Simulation summary

## TiNiSi-type CoMnSi, (100) facet, 8.6 Å film
DFT (LDA) results
electronic DOS in a window of about ±0.2 eV centered on the Fermi energy: 0.811 states/eV per atom
degree of spin polarisation around EF: -20.66 %
largest atomic spin magnetic moment: 3.680 μ_B

## YLaO3 [P3m1], neutral O vacancy (V_O) (4-fold site), 30-atom cell, from the pure elements
DFT-PBE results
remark: doubtful: it includes the strain energy of another functional's geometry
ΔEf: 6.48 eV

## CdZnTe2 [R3m], (11-20) surface, 9.0 Å film
DFT-PBEsol results
VBM depth below vacuum: 5.34 eV

## Zr2Nb3N5 [C2/m]
DFT-PBE results
E_form: -1.31 eV per atom